Y3SbBi2 (P-3m1, #164) | hybrid DFT (HSE06) | D(E) averaged from about 0.2 eV below to about 0.2 eV above EF 0.098 states/eV per atom
TiVCSi (P-3m1) | DFT (PBEsol) | C33 358.7 GPa | C44 181.2 GPa | ν_VRH 0.218 | polycrystalline P-wave velocity 8.800 km/s | shear sound speed (polycrystalline) 5.282 km/s | Debye temperature from elastic constants 764.5 K
RaSnF6 (R-3, #148), 12 GPa | r2SCAN+D3(BJ) | calculated Eg 6.5 eV
La2SeSAt2 (Cm, #8) | DD-RSH-CAM | calculated Eg 3.5 eV
Si3Ge2Sn (P3m1, #156) | r2SCAN+SOC | calculated Eg 0.0 eV
calcium peroxide (C2/c, #15), uniaxial strain ∥ [010]: +2% | hybrid DFT (HSE06) | calculated lowest direct bandgap 5.339 eV
CdZnSeTe (Pmm2) | DFT (r2SCAN) | calculated Eg 1.0 eV
AgAl2O3Br (Cm) | DFT (PBEsol) (remark: doubtful) | hole eff. mass (directional harmonic avg.) 0.566 m_e